YWN₃ (space group #161) (-3% [11-20] uniaxial strain) was studied in PBEsol, where its lowest Γ-point phonon frequency excluding acoustic modes (imaginary reported as negative) equals 101.0 cm-1, its orientationally averaged electronic relative permittivity ε_r,∞ equals 13.09 and its zero-frequency electronic refractive index (directional average) equals 3.618.
Within PET-OMat-S (machine-learned potential), VZrCN (space group #160) is found to have a lowest Γ-point phonon frequency excluding acoustic modes (imaginary reported as negative) of 143.8 cm-1.
La₂PtAl₃ (space group #166) (pressure: 2 GPa) was studied in HSEsol, where its lowest Γ-point phonon frequency excluding acoustic modes (imaginary reported as negative) equals 89.61 cm-1.
Within LDA, Ir₃Au (space group #166) (+2% isotropic strain within the (0001) plane) is found to have a lowest Γ-point phonon frequency excluding acoustic modes (imaginary reported as negative) of 62.05 cm-1.
Within r2SCAN, Ag2HgGeS2Te2 (space group C2) (-1.5% uniaxial strain along [010]) is found to have a lowest Γ-point phonon frequency excluding acoustic modes (imaginary reported as negative) of 23.18 cm-1.
Within PBEsol, Cs₅AgCl₄ (space group #139) (under uniaxial strain of +1.6% in the [001] direction, other dimensions fixed) is found to have a lowest Γ-point phonon frequency excluding acoustic modes (imaginary reported as negative) of 16.34 cm-1.
Within r2SCAN, Au₂HgGeTe₄ (space group #121) (+0.5% [100] uniaxial strain) is found to have a lowest Γ-point phonon frequency excluding acoustic modes (imaginary reported as negative) of 10.56 cm-1.
Ba₂CdSbO₆ (space group #225) was studied in PBEsol, where its lowest Γ-point phonon frequency excluding acoustic modes (imaginary reported as negative) equals -72.51 cm-1.
Within HSE06, ScPtPd₂ (space group #123) (pressure: 10 GPa) is found to have a lowest Γ-point phonon frequency excluding acoustic modes (imaginary reported as negative) of 138.4 cm-1.
Fe₂PtPd (space group #123) ((001) biaxial strain, ε_∥ = +2.4%, ε_⊥ = 0) was studied in r2SCAN, where its lowest Γ-point phonon frequency excluding acoustic modes (imaginary reported as negative) equals 96.96 cm-1.
Ta₃CuZn₂ (space group #123) was studied in PET-OMat-S (machine-learned potential), where its lowest Γ-point phonon frequency excluding acoustic modes (imaginary reported as negative) equals 76.09 cm-1.
chalcopyrite CdGeP2 (space group I-42d) was studied in SevenNet-l3i5 (machine-learned potential), where its lowest Γ-point phonon frequency excluding acoustic modes (imaginary reported as negative) equals 62.08 cm-1.